First-principles data

At the r2SCANh level, ordered Sc$_{1.5}$Ga$_{0.5}$N (space group P6$_3$/mmc, No. 194) shows a density of 4.53 g/cm³ and an energy above competing phases of 48 meV/atom.

According to r²SCAN, ZrIrSi (space group Pnma, No. 62) has a density of 10.75 g/cm³, an energy above competing phases of -117 meV/atom, a cohesive energy of 7.03 eV/atom and a states at Fermi level of 0.57 per eV per atom.

According to r²SCAN, MnBe$_3$ (space group P4/mmm, No. 123) has a formation energy of -0.11 eV per atom.

At the r²SCAN level, the (100) surface of SrCu2Al9 (space group I41/amd) shows a work function of 3.43 eV.